r2SCAN meta-GGA predicts that a Cu_i center in tetragonal CdP2 (remark: may include the filling of a band) has a Cu binding energy (one added atom) of -1.95 eV.
a search for hops corrected in HSE06 (with a learned potential, which alone relaxed some or all structures) gives AgN2Ta (space group No. 122) (ion: Cu, by: interstitial, directions: 1) a HSE06 migration barrier of interstitial Cu along the lowest-energy path of 0.795 eV.
r²SCAN0 predicts that F40In8Mg7Mo (space group No. 2) has a computed VBM–CBM gap of 0.00 eV.
r²SCAN, against HSE06's band edges predicts that an Al_Ge center in Ba5Ge2N6 (space group No. 15) has a donor ionisation energy (EC − ED) of 1.45 eV, an acceptor level position above Ev of 0.83 eV and an ionisation energy of the defect's deepest level with respect to the closer band edge of 0.83 eV.
r2SCAN meta-GGA gives the (10-11) face of BrI2K3 (space group No. 164) a surface formation energy of 0.19 J/m².
r²SCAN+rVV10 gives Ag8CrS8Sn3Te4 (space group No. 42) a net spin moment of 0.00 Bohr magnetons per atom.
HSE06, as a correction to r²SCAN gives the (001) face of Br3CdIn (space group No. 62) a depth of the HSE06 conduction band minimum below the vacuum level of 3.27 eV and an ionisation energy (IE) of the most stable crystal face calculated with HSE06 of 6.13 eV.
r2SCAN meta-GGA gives NaNbS6 (space group No. 9) a volume of 21.6 Å3/atom.
r2SCAN meta-GGA gives the (211) face of Nb2OsTc (space group No. 225) a surface formation energy of 2.77 J/m².
r2SCAN meta-GGA gives Al5Cu2Hf (space group No. 139) a spin polarization P of the electric current (P < 0 for minority spin) of 0.00 %, a minimum plasma energy ħω_p over all directions of 3.91 eV, a maximum directional plasma frequency ωp,max of 6.09 eV, a resistivity–mean free path product of 14.6 10⁻¹⁶ Ω m², a (ρλ)_min (best transport axis) of 12.2 10⁻¹⁶ Ω m² and a ρλ along the worst axis of 23.8 10⁻¹⁶ Ω m².
r2SCAN meta-GGA gives O6Sr2TeZn (space group No. 87) a D_calc of 6.14 g/cm^3, an energy above the lowest-energy combination of other phases of 6 meV atom⁻¹ and a cohesive energy of 4.67 eV atom⁻¹.
r²SCAN+rVV10 gives Al2MgTe4 (space group No. 82) a rigidity modulus of 17 GPa and a Young's modulus of 44 GPa.
HSE06+D3 predicts that Cu7O32RuV8 (space group No. 1) has a formation energy from the elements of -1.45 eV atom⁻¹.
r2SCAN meta-GGA predicts that Ta12Al (space group R-3m) has a B0 of 194 GPa.
HSE06, as a correction to r²SCAN+rVV10 predicts that the (110) surface of Tl3TaSe4 (space group I-43m) has an ionization energy (HSE06) of 5.59 eV and a depth of the HSE06 conduction band minimum below the vacuum level of 2.80 eV.
r2SCAN meta-GGA gives In2Te2S3 (space group Cm) (no spin) a formation energy from the elements of -0.44 eV atom⁻¹.